Calculated properties

[r²SCAN] HgCoS2 (space group R3m): modulus of rigidity = 22 GPa, Young modulus = 58 GPa
[HSE] AuF2 (space group Immm): theoretical minimum direct band gap = 2.81 eV
[G0W0 with the Bethe-Salpeter equation (from r²SCAN)] Mg2BeSi3N6 (space group Cc, No. 9): theoretical Eg^opt (G0W0+BSE) = 6.38 eV, lowest direct excitonic transition energy from G₀W₀ and the Bethe–Salpeter equation = 6.38 eV, theoretical exciton binding energy included in the optical gap = 0.32 eV
[r²SCAN] LiAl(CN2)2 (space group Pbcn, No. 60): modulus of rigidity = 48 GPa, Young modulus = 125 GPa
[r²SCAN] Pt2WO5 (space group Cm) (remark: the magnetic order is undecided): magnetic moment per atom = 0.0 Bohr magnetons per atom
[GGA-PBEsol] Cr2P (space group Pnma, No. 62): largest local moment = 1.16 Bohr magnetons, net magnetization = 0.00 T, modulus of the electron spin polarization P(EF) = 0.00 %, magnetic energy difference ΔE = E_other − EFM (lowest-energy other order) = -18 meV per magnetic atom
[r²SCAN+rVV10] Ag4Mn3V5S16 (space group P1, No. 1): heat of formation = -0.8 eV/atom
[r²SCAN] MnPd3Au5 (space group Imm2, No. 44): calculated density = 15.35 g/cm^3, energy above the convex hull of competing phases = 10 meV atom⁻¹, cohesion energy = 3.83 eV/atom, N(EF) = 0.31 per eV per atom
[r²SCAN] AcFe2Ge2 (space group C2/m, No. 12): largest local moment = 2.88 Bohr magnetons, net magnetization = 0.00 T, modulus of the electron spin polarization P(EF) = 0.00 %, magnetic energy difference ΔE = E_other − EFM (lowest-energy other order) = -147 meV per magnetic atom
[r²SCAN] BaAgAs (0001) (space group P-6m2, No. 187): surface energy γ = 0.8 J/m2
[r²SCAN+U] NiUO4 (space group I41md, No. 109): calculated density = 7.79 g/cm^3, energy above the convex hull of competing phases = 27 meV atom⁻¹
[r²SCAN] CoSi (space group P21/c), (10-1) surface, no spin: surface energy γ = 2.0 J/m2
[r²SCAN] BeGa2SiN4 (space group Pc, No. 7): calculated density = 4.95 g/cm^3, energy above the convex hull of competing phases = 22 meV atom⁻¹, cohesion energy = 5.17 eV/atom
[optB86b-vdW] Ba3Sr2Pb2Te4 (space group R-3m): magnetic moment per atom = 0.0 Bohr magnetons per atom
[r²SCAN+DMFT at 600 K with a fixed double counting] FeAl3C3 (space group R3m), double counting: fixed, bands: r2scan, kelvin: 600: share of the density of states projected onto magnetic ions at the poorer gap edge in dynamical mean-field theory (0 if there is no gap or a wide band sets it) = 0.00 %
[r²SCAN] CaY2Ag2O5 (space group Immm, No. 71): theoretical minimum direct band gap = 2.71 eV